At the DFT (LDA) level, MgHfN$_{2}$ [P3m1] (-0.5% biaxial strain in the (11-20) plane) shows a calculated smallest direct gap of 3.151 eV.
According to r2SCANh, InAl$_{7}$As$_{7}$P [Cm] (at 8 GPa) has a calculated smallest direct gap of 2.087 eV.